Relaxed structures from a DFT study of AlH2(iPr-amd) adsorbed on Al-terminated NiAl(100)

They can include metastable forms and reference structures, such as a clean host or a free molecule. Learned potentials proposed many of the starting structures, and made any amorphous part.

A slab (Al73C8H19N2Ni54), relaxed in rev-vdW-DF2 with the first 72 atoms held:
156
Lattice="12.2214 0 0 0 12.2214 0 0 0 27.5" pbc="T T F"
Al 2.037 0 6
Al 6.111 0 6
Al 10.184 0 6
Al 0 2.037 6
Al 4.074 2.037 6
Al 8.148 2.037 6
Al 2.037 4.074 6
Al 6.111 4.074 6
Al 10.184 4.074 6
Al 0 6.111 6
Al 4.074 6.111 6
Al 8.148 6.111 6
Al 2.037 8.148 6
Al 6.111 8.148 6
Al 10.184 8.148 6
Al 0 10.184 6
Al 4.074 10.184 6
Al 8.148 10.184 6
Ni 0 0 7.44
Ni 4.074 0 7.44
Ni 8.148 0 7.44
Ni 2.037 2.037 7.44
Ni 6.111 2.037 7.44
Ni 10.184 2.037 7.44
Ni 0 4.074 7.44
Ni 4.074 4.074 7.44
Ni 8.148 4.074 7.44
Ni 2.037 6.111 7.44
Ni 6.111 6.111 7.44
Ni 10.184 6.111 7.44
Ni 0 8.148 7.44
Ni 4.074 8.148 7.44
Ni 8.148 8.148 7.44
Ni 2.037 10.184 7.44
Ni 6.111 10.184 7.44
Ni 10.184 10.184 7.44
Al 2.037 0 8.881
Al 6.111 0 8.881
Al 10.184 0 8.881
Al 0 2.037 8.881
Al 4.074 2.037 8.881
Al 8.148 2.037 8.881
Al 2.037 4.074 8.881
Al 6.111 4.074 8.881
Al 10.184 4.074 8.881
Al 0 6.111 8.881
Al 4.074 6.111 8.881
Al 8.148 6.111 8.881
Al 2.037 8.148 8.881
Al 6.111 8.148 8.881
Al 10.184 8.148 8.881
Al 0 10.184 8.881
Al 4.074 10.184 8.881
Al 8.148 10.184 8.881
Ni 0 0 10.321
Ni 4.074 0 10.321
Ni 8.148 0 10.321
Ni 2.037 2.037 10.321
Ni 6.111 2.037 10.321
Ni 10.184 2.037 10.321
Ni 0 4.074 10.321
Ni 4.074 4.074 10.321
Ni 8.148 4.074 10.321
Ni 2.037 6.111 10.321
Ni 6.111 6.111 10.321
Ni 10.184 6.111 10.321
Ni 0 8.148 10.321
Ni 4.074 8.148 10.321
Ni 8.148 8.148 10.321
Ni 2.037 10.184 10.321
Ni 6.111 10.184 10.321
Ni 10.184 10.184 10.321
Al 10.177 8.164 11.747
Al 2.018 0.007 11.782
Al 10.202 0.036 11.835
Al 4.065 2.03 11.758
Al 8.193 2.039 11.804
Al 12.199 2.034 11.849
Al 10.198 4.034 11.825
Al 2.023 4.064 11.779
Al 6.124 4.081 11.756
Al 0.009 6.087 11.771
Al 4.073 6.123 11.763
Al 8.138 6.104 11.765
Al 2.036 8.139 11.757
Al 6.102 8.141 11.762
Al 4.065 10.179 11.762
Al 8.143 10.198 11.777
Al 12.21 10.209 11.784
Al 6.129 12.216 11.768
Ni 4.093 4.071 13.126
Ni 10.188 6.169 13.144
Ni 4.101 0.012 13.203
Ni 6.098 2.034 13.206
Ni 2.038 6.131 13.217
Ni 6.104 6.131 13.245
Ni 8.138 8.144 13.226
Ni 12.201 8.135 13.206
Ni 2.027 10.146 13.176
Ni 10.163 10.135 13.245
Ni 6.076 10.157 13.191
Ni 8.163 0.03 13.307
Ni 2.078 2.031 13.323
Ni 0.039 4.042 13.338
Ni 8.114 4.07 13.261
Ni 4.065 8.139 13.271
Ni 0.001 0.048 13.398
Ni 10.255 2.018 13.73
Al 4.126 2.064 14.638
Al 2.146 4.134 14.621
Al 6.05 4.107 14.615
Al 10.17 4.245 14.609
Al 0.001 6.127 14.634
Al 4.068 6.091 14.637
Al 8.15 6.127 14.611
Al 2.018 8.147 14.631
Al 10.175 8.129 14.649
Al 6.101 8.155 14.632
Al 0.03 10.137 14.621
Al 4.059 10.181 14.627
Al 8.078 10.159 14.617
Al 2.109 12.137 14.576
Al 6.087 12.172 14.612
Al 7.996 2.067 14.65
Al 10.166 12.024 14.693
Al 0.204 2.083 14.824
Al 10.059 1.931 16.29
H 10.002 0.182 16.408
H 8.288 1.938 16.366
N 12.052 1.974 16.831
H 0.484 0.012 16.897
H 8.072 4.445 17.095
H 2.509 1.577 17.175
H 1.459 4.01 17.526
C 0.487 0.857 17.61
C 11.748 3.111 17.609
N 10.445 3.271 17.687
C 1.936 1.14 18.007
H 10.208 5.322 18.082
C 0.56 4.034 18.16
C 8.29 4.344 18.168
H 0.181 5.066 18.201
H 2.426 0.195 18.288
C 9.789 4.36 18.438
H 7.838 3.406 18.526
H 10.844 0.201 18.558
H 7.809 5.185 18.688
C 11.88 0.452 18.829
H 2.003 1.819 18.869
H 0.858 3.74 19.18
H 0.108 11.78 19.29
H 11.861 1.247 19.592
C 10.054 4.204 19.939
H 11.119 4.264 20.194
H 9.664 3.236 20.29
H 9.53 5.002 20.485

A slab (Al73C8H19N2Ni54), relaxed in rev-vdW-DF2 with the first 72 atoms held:
156
Lattice="12.2214 0 0 0 12.2214 0 0 0 27.5" pbc="T T F"
Al 2.037 0 6
Al 6.111 0 6
Al 10.184 0 6
Al 0 2.037 6
Al 4.074 2.037 6
Al 8.148 2.037 6
Al 2.037 4.074 6
Al 6.111 4.074 6
Al 10.184 4.074 6
Al 0 6.111 6
Al 4.074 6.111 6
Al 8.148 6.111 6
Al 2.037 8.148 6
Al 6.111 8.148 6
Al 10.184 8.148 6
Al 0 10.184 6
Al 4.074 10.184 6
Al 8.148 10.184 6
Ni 0 0 7.44
Ni 4.074 0 7.44
Ni 8.148 0 7.44
Ni 2.037 2.037 7.44
Ni 6.111 2.037 7.44
Ni 10.184 2.037 7.44
Ni 0 4.074 7.44
Ni 4.074 4.074 7.44
Ni 8.148 4.074 7.44
Ni 2.037 6.111 7.44
Ni 6.111 6.111 7.44
Ni 10.184 6.111 7.44
Ni 0 8.148 7.44
Ni 4.074 8.148 7.44
Ni 8.148 8.148 7.44
Ni 2.037 10.184 7.44
Ni 6.111 10.184 7.44
Ni 10.184 10.184 7.44
Al 2.037 0 8.881
Al 6.111 0 8.881
Al 10.184 0 8.881
Al 0 2.037 8.881
Al 4.074 2.037 8.881
Al 8.148 2.037 8.881
Al 2.037 4.074 8.881
Al 6.111 4.074 8.881
Al 10.184 4.074 8.881
Al 0 6.111 8.881
Al 4.074 6.111 8.881
Al 8.148 6.111 8.881
Al 2.037 8.148 8.881
Al 6.111 8.148 8.881
Al 10.184 8.148 8.881
Al 0 10.184 8.881
Al 4.074 10.184 8.881
Al 8.148 10.184 8.881
Ni 0 0 10.321
Ni 4.074 0 10.321
Ni 8.148 0 10.321
Ni 2.037 2.037 10.321
Ni 6.111 2.037 10.321
Ni 10.184 2.037 10.321
Ni 0 4.074 10.321
Ni 4.074 4.074 10.321
Ni 8.148 4.074 10.321
Ni 2.037 6.111 10.321
Ni 6.111 6.111 10.321
Ni 10.184 6.111 10.321
Ni 0 8.148 10.321
Ni 4.074 8.148 10.321
Ni 8.148 8.148 10.321
Ni 2.037 10.184 10.321
Ni 6.111 10.184 10.321
Ni 10.184 10.184 10.321
Al 2.047 12.215 11.747
Al 6.101 12.215 11.747
Al 10.184 0.014 11.766
Al 4.074 2.037 11.762
Al 8.152 2.053 11.774
Al 12.216 2.053 11.774
Al 2.029 4.088 11.774
Al 6.119 4.088 11.774
Al 10.184 4.071 11.789
Al 0.013 6.109 11.794
Al 4.074 6.111 11.804
Al 8.135 6.109 11.793
Al 2.026 8.131 11.789
Al 6.121 8.131 11.789
Al 10.184 8.152 11.759
Al 0.007 10.165 11.773
Al 4.074 10.193 11.755
Al 8.14 10.165 11.773
Ni 0.02 0 13.189
Ni 8.127 0 13.188
Ni 2.056 1.987 13.177
Ni 6.091 1.987 13.178
Ni 4.074 4.082 13.237
Ni 4.074 8.175 13.18
Ni 2.067 10.216 13.203
Ni 6.08 10.216 13.202
Ni 10.184 10.229 13.219
Ni 10.185 2.022 13.286
Ni 8.175 4.112 13.306
Ni 12.193 4.111 13.306
Ni 10.185 6.119 13.255
Ni 0.017 8.091 13.329
Ni 8.131 8.091 13.33
Ni 4.074 12.213 13.279
Ni 1.978 6.107 13.411
Ni 6.17 6.108 13.41
Al 2.042 3.99 14.548
Al 6.105 3.991 14.547
Al 10.185 8.23 14.518
Al 2.025 0.005 14.634
Al 6.123 0.004 14.634
Al 0.033 2.008 14.599
Al 4.073 2.034 14.632
Al 8.114 2.008 14.599
Al 4.074 6.146 14.63
Al 2.068 8.21 14.628
Al 6.08 8.21 14.628
Al 0.032 10.21 14.592
Al 4.074 10.172 14.649
Al 8.115 10.21 14.593
Al 10.184 12.208 14.64
Al 10.184 4.021 14.675
Al 8.238 6.074 14.784
Al 12.131 6.072 14.784
H 10.188 8.52 16.231
C 10.184 4.81 16.579
N 8.94 5.795 16.681
N 11.428 5.793 16.683
H 1.975 4.748 17.001
H 6.17 4.755 17
H 1.581 7.146 17.194
H 6.562 7.149 17.191
Al 10.185 7.163 17.176
H 0.732 3.529 17.385
H 7.409 3.534 17.386
H 9.305 3.092 17.534
H 11.053 3.087 17.532
C 10.181 3.742 17.66
C 1.174 4.477 17.714
C 6.97 4.483 17.714
C 0.168 5.62 17.845
C 7.978 5.625 17.843
C 0.938 6.923 18.062
C 7.208 6.93 18.058
H 0.281 7.79 18.236
H 7.867 7.797 18.225
H 10.183 4.109 18.7
H 1.665 4.305 18.685
H 6.478 4.315 18.685
H 8.587 5.444 18.746
H 11.78 5.438 18.747
H 10.184 7.615 18.7
H 1.592 6.827 18.942
H 6.558 6.838 18.941

A slab (Al73C8H19N2Ni54), relaxed in rev-vdW-DF2 with the first 72 atoms held:
156
Lattice="12.2214 0 0 0 12.2214 0 0 0 27.5" pbc="T T F"
Al 2.037 0 6
Al 6.111 0 6
Al 10.184 0 6
Al 0 2.037 6
Al 4.074 2.037 6
Al 8.148 2.037 6
Al 2.037 4.074 6
Al 6.111 4.074 6
Al 10.184 4.074 6
Al 0 6.111 6
Al 4.074 6.111 6
Al 8.148 6.111 6
Al 2.037 8.148 6
Al 6.111 8.148 6
Al 10.184 8.148 6
Al 0 10.184 6
Al 4.074 10.184 6
Al 8.148 10.184 6
Ni 0 0 7.44
Ni 4.074 0 7.44
Ni 8.148 0 7.44
Ni 2.037 2.037 7.44
Ni 6.111 2.037 7.44
Ni 10.184 2.037 7.44
Ni 0 4.074 7.44
Ni 4.074 4.074 7.44
Ni 8.148 4.074 7.44
Ni 2.037 6.111 7.44
Ni 6.111 6.111 7.44
Ni 10.184 6.111 7.44
Ni 0 8.148 7.44
Ni 4.074 8.148 7.44
Ni 8.148 8.148 7.44
Ni 2.037 10.184 7.44
Ni 6.111 10.184 7.44
Ni 10.184 10.184 7.44
Al 2.037 0 8.881
Al 6.111 0 8.881
Al 10.184 0 8.881
Al 0 2.037 8.881
Al 4.074 2.037 8.881
Al 8.148 2.037 8.881
Al 2.037 4.074 8.881
Al 6.111 4.074 8.881
Al 10.184 4.074 8.881
Al 0 6.111 8.881
Al 4.074 6.111 8.881
Al 8.148 6.111 8.881
Al 2.037 8.148 8.881
Al 6.111 8.148 8.881
Al 10.184 8.148 8.881
Al 0 10.184 8.881
Al 4.074 10.184 8.881
Al 8.148 10.184 8.881
Ni 0 0 10.321
Ni 4.074 0 10.321
Ni 8.148 0 10.321
Ni 2.037 2.037 10.321
Ni 6.111 2.037 10.321
Ni 10.184 2.037 10.321
Ni 0 4.074 10.321
Ni 4.074 4.074 10.321
Ni 8.148 4.074 10.321
Ni 2.037 6.111 10.321
Ni 6.111 6.111 10.321
Ni 10.184 6.111 10.321
Ni 0 8.148 10.321
Ni 4.074 8.148 10.321
Ni 8.148 8.148 10.321
Ni 2.037 10.184 10.321
Ni 6.111 10.184 10.321
Ni 10.184 10.184 10.321
Al 0.003 10.172 11.738
Al 2.061 0.008 11.756
Al 6.099 0.029 11.816
Al 0.015 2.048 11.768
Al 4.088 2.032 11.825
Al 8.116 2.04 11.782
Al 2.04 4.08 11.787
Al 6.09 4.061 11.824
Al 10.191 4.074 11.771
Al 0.016 6.095 11.765
Al 4.067 6.095 11.786
Al 8.135 6.112 11.766
Al 2.044 8.119 11.766
Al 10.173 8.148 11.752
Al 6.127 8.166 11.773
Al 4.086 10.217 11.784
Al 8.142 10.18 11.775
Al 10.165 12.208 11.754
Ni 10.167 6.13 13.141
Ni 12.2 12.184 13.143
Ni 10.213 2.023 13.166
Ni 6.138 6.159 13.241
Ni 4.1 8.172 13.164
Ni 12.217 8.156 13.182
Ni 2.023 10.148 13.207
Ni 10.195 10.146 13.201
Ni 2.02 2.076 13.287
Ni 4.025 4.032 13.332
Ni 0.05 4.071 13.334
Ni 8.121 4.083 13.277
Ni 8.156 8.156 13.299
Ni 6.139 10.212 13.285
Ni 8.14 12.196 13.26
Ni 4.097 0.041 13.393
Ni 2.018 6.057 13.35
Ni 6.085 2.073 13.496
Al 1.962 12.188 14.487
Al 8.3 2.016 14.556
Al 12.166 1.974 14.619
Al 10.203 4.102 14.587
Al 8.192 6.105 14.636
Al 4.095 6.17 14.582
Al 12.14 6.16 14.566
Al 10.21 8.129 14.638
Al 2.05 8.151 14.609
Al 6.093 8.174 14.65
Al 4.061 10.154 14.625
Al 8.202 10.192 14.644
Al 12.212 10.159 14.604
Al 10.227 12.175 14.606
Al 6.05 4.202 14.715
Al 6.151 12.206 14.723
Al 3.937 2.027 14.803
Al 2.04 4.06 14.764
H 8.171 2.026 16.268
H 6.247 0.532 16.414
Al 6.449 2.312 16.459
H 1.276 5.783 16.556
H 4.034 0.021 16.681
N 3.479 1.993 16.747
N 2.268 4.003 16.715
H 1.552 0.076 16.902
C 2.876 3.025 17.391
C 1.642 5.17 17.406
C 3.595 0.669 17.456
H 3.514 6.275 17.506
H 11.94 4.18 17.584
C 2.227 0.059 17.778
C 2.616 6.11 18.123
H 2.353 11.228 18.077
C 0.375 4.821 18.193
H 2.126 7.087 18.26
H 12.047 5.75 18.413
H 1.696 0.583 18.587
H 5.371 1.251 18.636
C 4.53 0.542 18.676
H 4.961 11.75 18.678
C 2.972 3.072 18.896
H 0.565 4.309 19.146
H 2.943 5.76 19.111
H 4.034 3.145 19.177
H 2.445 3.917 19.328
H 2.571 2.163 19.354
H 4.009 0.684 19.632

A slab (Al73C8H19N2Ni54), relaxed in rev-vdW-DF2 with the first 72 atoms held:
156
Lattice="12.2214 0 0 0 12.2214 0 0 0 27.5" pbc="T T F"
Al 2.037 0 6
Al 6.111 0 6
Al 10.184 0 6
Al 0 2.037 6
Al 4.074 2.037 6
Al 8.148 2.037 6
Al 2.037 4.074 6
Al 6.111 4.074 6
Al 10.184 4.074 6
Al 0 6.111 6
Al 4.074 6.111 6
Al 8.148 6.111 6
Al 2.037 8.148 6
Al 6.111 8.148 6
Al 10.184 8.148 6
Al 0 10.184 6
Al 4.074 10.184 6
Al 8.148 10.184 6
Ni 0 0 7.44
Ni 4.074 0 7.44
Ni 8.148 0 7.44
Ni 2.037 2.037 7.44
Ni 6.111 2.037 7.44
Ni 10.184 2.037 7.44
Ni 0 4.074 7.44
Ni 4.074 4.074 7.44
Ni 8.148 4.074 7.44
Ni 2.037 6.111 7.44
Ni 6.111 6.111 7.44
Ni 10.184 6.111 7.44
Ni 0 8.148 7.44
Ni 4.074 8.148 7.44
Ni 8.148 8.148 7.44
Ni 2.037 10.184 7.44
Ni 6.111 10.184 7.44
Ni 10.184 10.184 7.44
Al 2.037 0 8.881
Al 6.111 0 8.881
Al 10.184 0 8.881
Al 0 2.037 8.881
Al 4.074 2.037 8.881
Al 8.148 2.037 8.881
Al 2.037 4.074 8.881
Al 6.111 4.074 8.881
Al 10.184 4.074 8.881
Al 0 6.111 8.881
Al 4.074 6.111 8.881
Al 8.148 6.111 8.881
Al 2.037 8.148 8.881
Al 6.111 8.148 8.881
Al 10.184 8.148 8.881
Al 0 10.184 8.881
Al 4.074 10.184 8.881
Al 8.148 10.184 8.881
Ni 0 0 10.321
Ni 4.074 0 10.321
Ni 8.148 0 10.321
Ni 2.037 2.037 10.321
Ni 6.111 2.037 10.321
Ni 10.184 2.037 10.321
Ni 0 4.074 10.321
Ni 4.074 4.074 10.321
Ni 8.148 4.074 10.321
Ni 2.037 6.111 10.321
Ni 6.111 6.111 10.321
Ni 10.184 6.111 10.321
Ni 0 8.148 10.321
Ni 4.074 8.148 10.321
Ni 8.148 8.148 10.321
Ni 2.037 10.184 10.321
Ni 6.111 10.184 10.321
Ni 10.184 10.184 10.321
Al 6.108 8.158 11.746
Al 6.118 12.212 11.747
Al 2.023 0.006 11.775
Al 10.204 0.008 11.792
Al 4.059 2.042 11.773
Al 8.169 2.032 11.774
Al 12.22 2.02 11.793
Al 2.04 4.073 11.784
Al 6.099 4.077 11.769
Al 10.177 4.072 11.76
Al 0.002 6.124 11.791
Al 4.059 6.107 11.772
Al 8.164 6.116 11.775
Al 2.016 8.137 11.788
Al 10.201 8.139 11.786
Al 0.001 10.183 11.804
Al 4.08 10.186 11.755
Al 8.145 10.187 11.759
Ni 6.116 2.018 13.182
Ni 8.11 4.072 13.23
Ni 12.203 4.066 13.241
Ni 6.104 6.136 13.207
Ni 4.1 8.169 13.169
Ni 8.099 8.178 13.182
Ni 2.05 10.172 13.206
Ni 10.175 10.187 13.208
Ni 4.127 12.196 13.186
Ni 8.123 12.2 13.196
Ni 1.993 2.05 13.296
Ni 10.235 2.019 13.338
Ni 4.093 4.088 13.293
Ni 2.005 6.1 13.289
Ni 10.25 6.118 13.328
Ni 6.115 10.19 13.284
Ni 0 0.058 13.42
Ni 0.004 8.083 13.421
Al 10.111 4.073 14.53
Al 6.114 0.018 14.633
Al 4.101 2.004 14.579
Al 8.12 2.005 14.604
Al 2.073 4.071 14.625
Al 6.122 4.072 14.64
Al 8.126 6.148 14.591
Al 4.085 6.162 14.605
Al 6.1 8.144 14.626
Al 2.11 8.16 14.636
Al 10.098 8.168 14.594
Al 0.006 10.18 14.627
Al 4.07 10.176 14.634
Al 8.157 10.185 14.643
Al 2.119 12.204 14.553
Al 10.122 12.194 14.637
Al 0.042 2.126 14.794
Al 0.057 6.002 14.776
H 9.857 4.104 16.236
C 1.334 4.061 16.543
N 0.333 2.851 16.686
N 0.385 5.31 16.712
H 11.393 7.685 16.753
H 1.43 0.138 17.047
H 3.243 3.27 17.148
H 11.23 0.463 17.216
Al 11.202 4.124 17.206
H 1.558 6.993 17.278
H 2.61 1.385 17.525
C 2.514 4.017 17.5
H 3.04 4.983 17.459
C 0.702 6.422 17.694
C 1.65 0.926 17.789
C 11.704 7.341 17.752
C 0.491 1.918 17.872
C 11.412 1.137 18.07
H 10.531 1.788 18.187
H 10.847 6.831 18.225
H 11.933 8.24 18.342
H 2.281 3.789 18.551
H 10.645 4.135 18.693
H 1.769 0.42 18.76
H 0.643 2.549 18.768
H 11.483 0.517 18.975
C 1.038 6.021 19.142
H 2.074 5.703 19.282
H 0.367 5.229 19.509
H 0.88 6.898 19.786

A slab (Al73C8H19N2Ni54), relaxed in rev-vdW-DF2 with the first 72 atoms held:
156
Lattice="12.2214 0 0 0 12.2214 0 0 0 27.5" pbc="T T F"
Al 2.037 0 6
Al 6.111 0 6
Al 10.184 0 6
Al 0 2.037 6
Al 4.074 2.037 6
Al 8.148 2.037 6
Al 2.037 4.074 6
Al 6.111 4.074 6
Al 10.184 4.074 6
Al 0 6.111 6
Al 4.074 6.111 6
Al 8.148 6.111 6
Al 2.037 8.148 6
Al 6.111 8.148 6
Al 10.184 8.148 6
Al 0 10.184 6
Al 4.074 10.184 6
Al 8.148 10.184 6
Ni 0 0 7.44
Ni 4.074 0 7.44
Ni 8.148 0 7.44
Ni 2.037 2.037 7.44
Ni 6.111 2.037 7.44
Ni 10.184 2.037 7.44
Ni 0 4.074 7.44
Ni 4.074 4.074 7.44
Ni 8.148 4.074 7.44
Ni 2.037 6.111 7.44
Ni 6.111 6.111 7.44
Ni 10.184 6.111 7.44
Ni 0 8.148 7.44
Ni 4.074 8.148 7.44
Ni 8.148 8.148 7.44
Ni 2.037 10.184 7.44
Ni 6.111 10.184 7.44
Ni 10.184 10.184 7.44
Al 2.037 0 8.881
Al 6.111 0 8.881
Al 10.184 0 8.881
Al 0 2.037 8.881
Al 4.074 2.037 8.881
Al 8.148 2.037 8.881
Al 2.037 4.074 8.881
Al 6.111 4.074 8.881
Al 10.184 4.074 8.881
Al 0 6.111 8.881
Al 4.074 6.111 8.881
Al 8.148 6.111 8.881
Al 2.037 8.148 8.881
Al 6.111 8.148 8.881
Al 10.184 8.148 8.881
Al 0 10.184 8.881
Al 4.074 10.184 8.881
Al 8.148 10.184 8.881
Ni 0 0 10.321
Ni 4.074 0 10.321
Ni 8.148 0 10.321
Ni 2.037 2.037 10.321
Ni 6.111 2.037 10.321
Ni 10.184 2.037 10.321
Ni 0 4.074 10.321
Ni 4.074 4.074 10.321
Ni 8.148 4.074 10.321
Ni 2.037 6.111 10.321
Ni 6.111 6.111 10.321
Ni 10.184 6.111 10.321
Ni 0 8.148 10.321
Ni 4.074 8.148 10.321
Ni 8.148 8.148 10.321
Ni 2.037 10.184 10.321
Ni 6.111 10.184 10.321
Ni 10.184 10.184 10.321
Al 2.047 4.082 11.744
Al 0.006 6.126 11.746
Al 6.079 0.011 11.752
Al 4.079 2.032 11.781
Al 8.145 2.048 11.757
Al 12.21 2.016 11.775
Al 6.115 4.065 11.784
Al 10.179 4.063 11.76
Al 4.068 6.116 11.761
Al 8.15 6.097 11.776
Al 6.121 8.138 11.788
Al 2.049 8.161 11.772
Al 10.196 8.169 11.777
Al 4.06 10.195 11.769
Al 8.168 10.153 11.761
Al 12.212 10.211 11.829
Al 2.009 12.219 11.809
Al 10.209 12.207 11.778
Ni 8.136 12.195 13.055
Ni 2.033 2.084 13.194
Ni 0.031 4.113 13.157
Ni 4.052 4.094 13.224
Ni 2.03 6.103 13.228
Ni 6.083 6.084 13.218
Ni 10.21 6.094 13.203
Ni 0.052 8.138 13.206
Ni 4.085 8.164 13.234
Ni 6.121 10.192 13.183
Ni 6.134 2.028 13.286
Ni 10.15 2.009 13.26
Ni 8.16 4.032 13.302
Ni 8.178 8.152 13.269
Ni 2.069 10.184 13.318
Ni 4.066 12.215 13.328
Ni 12.082 0.011 13.45
Ni 10.13 10.24 13.441
Al 1.999 0.055 14.617
Al 8.135 2 14.648
Al 4.058 2.06 14.617
Al 12.217 2.121 14.574
Al 2.027 4.081 14.629
Al 6.083 4.08 14.644
Al 10.237 4.078 14.572
Al 0.008 6.107 14.625
Al 4.059 6.12 14.618
Al 8.155 6.086 14.589
Al 2.059 8.122 14.64
Al 10.242 8.105 14.555
Al 4.14 10.17 14.645
Al 6.191 12.217 14.577
Al 9.931 0.055 14.723
Al 6.125 8.051 14.665
Al 0.015 10.143 14.676
Al 8.049 10.149 14.693
N 8.573 0.769 16.188
H 4.477 10.339 16.322
C 7.289 12.149 16.39
N 7.588 10.672 16.614
H 9.164 8.455 16.683
Al 5.974 9.466 16.77
H 11.203 1.898 16.983
H 5.996 1.52 17.104
H 9.257 3.45 17.076
H 11.021 0.151 17.309
C 6.357 0.536 17.447
C 9.153 1.308 17.487
H 9.519 10.845 17.471
C 10.67 1.156 17.601
H 5.465 12.119 17.563
H 7.671 2.918 17.685
C 8.882 8.814 17.687
C 8.581 10.313 17.71
C 8.755 2.756 17.773
H 8.018 8.213 18.018
H 8.73 0.692 18.285
H 5.592 9.194 18.299
H 9.722 8.592 18.361
H 6.78 0.677 18.453
H 10.982 1.324 18.644
H 9.062 3.04 18.793
C 8.159 10.643 19.152
H 7.227 10.124 19.413
H 8.018 11.708 19.36
H 8.949 10.284 19.83
